Simulation summary

We ran DFT-r2SCAN on tetragonal Al₄Cu₃PdY₂ (P4̄m2, No. 115) and found that its aluminum 3p occupation number per atom is 2.4 and its centre of gravity of the occupied Al 3p states with respect to the Fermi energy is -2.77 eV.

When SrIn3Sn (Cmcm) is calculated with DFT-r2SCAN, the tin 5p occupation number per atom is 3.0 and the centre of gravity of the occupied Sn 5p states with respect to the Fermi energy is -3.08 eV.

We ran DFT-r2SCAN on monoclinic TaTi₃Hf₂N₆ (C2/m, No. 12) and found that its hafnium 5d occupation number per atom is 2.4, its centre of gravity of the occupied Hf 5d states with respect to the Fermi energy is -5.16 eV, its titanium 3d occupation number per atom is 2.5, its centre of gravity of the occupied Ti 3d states with respect to the Fermi energy is -3.77 eV, its tantalum 5d occupation number per atom is 3.3 and its centre of gravity of the occupied Ta 5d states with respect to the Fermi energy is -4.54 eV.

When tetragonal Al₂AuMo (P4/mmm, No. 123) is calculated with DFT-r2SCAN, the molybdenum 4d occupation number per atom is 5.8, the centre of gravity of the occupied Mo 4d states with respect to the Fermi energy is -2.13 eV, the gold 5d occupation number per atom is 9.5, the centre of gravity of the occupied Au 5d states with respect to the Fermi energy is -6.04 eV, the aluminum 3p occupation number per atom is 2.2 and the centre of gravity of the occupied Al 3p states with respect to the Fermi energy is -4.34 eV.

We ran r²SCAN+U on monoclinic CuKPO₄ (P2₁, No. 4) and found that its potassium 3p occupation number per atom is 6.0, its barycentre of the filled part of the K 3p band referenced to the valence band edge E_v is -11.23 eV, its copper 3d occupation number per atom is 9.2, its barycentre of the filled part of the Cu 3d band referenced to the valence band edge E_v is -3.17 eV, its phosphorus 3p occupation number per atom is 1.1 and its barycentre of the filled part of the P 3p band referenced to the valence band edge E_v is -4.96 eV.

We ran r²SCAN+rVV10 on orthorhombic Rb₅Te₂Cl₂ (Cmce, No. 64) and found that its rubidium 4p occupation number per atom is 6.0, its barycentre of the filled part of the Rb 4p band referenced to the valence band edge E_v is -11.77 eV, its tellurium 5s occupation number per atom is 1.8, its barycentre of the filled part of the Te 5s band referenced to the valence band edge E_v is -9.79 eV, its tellurium 5p occupation number per atom is 5.1 and its barycentre of the filled part of the Te 5p band referenced to the valence band edge E_v is -1.38 eV.

We ran DFT-r2SCAN on Ba2Pd3Ga (Cmcm) and found that its gallium 4p occupation number per atom is 2.2 and its centre of gravity of the occupied Ga 4p states with respect to the Fermi energy is -2.71 eV.

When Zr5Ga2Se2 (Cmce) is calculated with DFT-r2SCAN, the zirconium 4d occupation number per atom is 3.2, the centre of gravity of the occupied Zr 4d states with respect to the Fermi energy is -2.15 eV, the gallium 4s occupation number per atom is 1.1, the centre of gravity of the occupied Ga 4s states with respect to the Fermi energy is -6.93 eV, the gallium 4p occupation number per atom is 2.4 and the centre of gravity of the occupied Ga 4p states with respect to the Fermi energy is -2.48 eV.

We ran DFT-r2SCAN on tetragonal Al₃InZn₄La₂ (P4̄m2, No. 115) and found that its lanthanum 5d occupation number per atom is 2.5, its centre of gravity of the occupied La 5d states with respect to the Fermi energy is -2.03 eV, its lanthanum 4f occupation number per atom is 0.1, its centre of gravity of the occupied La 4f states with respect to the Fermi energy is -1.52 eV, its zinc 3d occupation number per atom is 9.9 and its centre of gravity of the occupied Zn 3d states with respect to the Fermi energy is -7.54 eV.

When monoclinic In₂Ba₄O (P2₁/m, No. 11) is calculated with DFT-r2SCAN, the oxygen 2p occupation number per atom is 5.2 and the centre of gravity of the occupied O 2p states with respect to the Fermi energy is -3.87 eV.

When tetragonal Pt₂Zr₃ (P4/mbm, No. 127) is calculated with DFT-r2SCAN, the zirconium 4d occupation number per atom is 3.0, the centre of gravity of the occupied Zr 4d states with respect to the Fermi energy is -2.20 eV, the platinum 5d occupation number per atom is 8.8 and the centre of gravity of the occupied Pt 5d states with respect to the Fermi energy is -4.04 eV.

When K3Bi3SnTe8 (R-3m) is calculated with r²SCAN+rVV10, the potassium 3p occupation number per atom is 6.0, the barycentre of the filled part of the K 3p band referenced to the valence band edge E_v is -13.81 eV, the bismuth 6s occupation number per atom is 2.0, the barycentre of the filled part of the Bi 6s band referenced to the valence band edge E_v is -10.20 eV, the bismuth 6p occupation number per atom is 2.5 and the tin 5s occupation number per atom is 1.4.

We ran DFT-r2SCAN on trigonal TiNpNaO₆ (P3̄1c, No. 163) and found that its oxygen 2p occupation number per atom is 4.6 and its barycentre of the filled part of the O 2p band referenced to the valence band edge E_v is -2.15 eV.

We ran r²SCAN+rVV10 on monoclinic SnAsN (P2₁/c, No. 14) and found that its arsenic 4p occupation number per atom is 3.5, its centre of gravity of the occupied As 4p states with respect to the Fermi energy is -2.92 eV, its nitrogen 2p occupation number per atom is 3.0 and its centre of gravity of the occupied N 2p states with respect to the Fermi energy is -7.53 eV.

When orthorhombic ZnNi₉La₂ (Cmmm, No. 65) is calculated with DFT-r2SCAN, the zinc 3d occupation number per atom is 9.9 and the centre of gravity of the occupied Zn 3d states with respect to the Fermi energy is -7.35 eV.

When orthorhombic Ga₆Ni₆Sc (Immm, No. 71) is calculated with DFT-r2SCAN, the scandium 3d occupation number per atom is 1.9, the centre of gravity of the occupied Sc 3d states with respect to the Fermi energy is -2.45 eV, the nickel 3d occupation number per atom is 8.8, the centre of gravity of the occupied Ni 3d states with respect to the Fermi energy is -2.18 eV, the gallium 4s occupation number per atom is 1.2 and the centre of gravity of the occupied Ga 4s states with respect to the Fermi energy is -6.89 eV.

When trigonal PuRb₂F₆ (P3̄m1, No. 164) is calculated with r²SCAN+U, the fluorine 2p occupation number per atom is 5.5 and the barycentre of the filled part of the F 2p band referenced to the valence band edge E_v is -3.02 eV.

When orthorhombic Sn₄PtIrBa₂ (Amm2, No. 38) is calculated with DFT-r2SCAN, the tin 5s occupation number per atom is 1.6, the centre of gravity of the occupied Sn 5s states with respect to the Fermi energy is -7.34 eV, the tin 5p occupation number per atom is 2.9 and the centre of gravity of the occupied Sn 5p states with respect to the Fermi energy is -2.92 eV.

We ran DFT-r2SCAN on hexagonal AlNbTa₂B₈ (P6/mmm, No. 191) and found that its boron 2p occupation number per atom is 2.6 and its centre of gravity of the occupied B 2p states with respect to the Fermi energy is -6.34 eV.

When RbCrOsO6 (P312) is calculated with DFT-r2SCAN, the oxygen 2p occupation number per atom is 4.8 and the barycentre of the filled part of the O 2p band referenced to the valence band edge E_v is -3.80 eV.

We ran DFT-r2SCAN on tetragonal IrLaCN (P4/nmm, No. 129) and found that its carbon 2p occupation number per atom is 2.8, its centre of gravity of the occupied C 2p states with respect to the Fermi energy is -6.69 eV, its nitrogen 2p occupation number per atom is 3.8 and its centre of gravity of the occupied N 2p states with respect to the Fermi energy is -4.97 eV.

When hexagonal SnAuPdLa (P6̄m2, No. 187) is calculated with DFT-r2SCAN, the lanthanum 5d occupation number per atom is 2.1, the centre of gravity of the occupied La 5d states with respect to the Fermi energy is -2.75 eV, the lanthanum 4f occupation number per atom is 0.2, the centre of gravity of the occupied La 4f states with respect to the Fermi energy is -2.35 eV, the palladium 4d occupation number per atom is 9.3 and the centre of gravity of the occupied Pd 4d states with respect to the Fermi energy is -3.15 eV.

When triclinic C₁₄H₁₈Br₂N₂Pd (P1̄, No. 2) is calculated with r²SCAN+rVV10, the carbon 2p occupation number per atom is 2.8, the barycentre of the filled part of the C 2p band referenced to the valence band edge E_v is -4.99 eV, the bromine 4p occupation number per atom is 5.5 and the barycentre of the filled part of the Br 4p band referenced to the valence band edge E_v is -1.36 eV.

When monoclinic Ga₂AuCa₈ (C2/m, No. 12) is calculated with DFT-r2SCAN, the gold 5d occupation number per atom is 9.8, the centre of gravity of the occupied Au 5d states with respect to the Fermi energy is -4.52 eV, the gallium 4s occupation number per atom is 1.7, the centre of gravity of the occupied Ga 4s states with respect to the Fermi energy is -5.67 eV, the gallium 4p occupation number per atom is 3.9 and the centre of gravity of the occupied Ga 4p states with respect to the Fermi energy is -1.06 eV.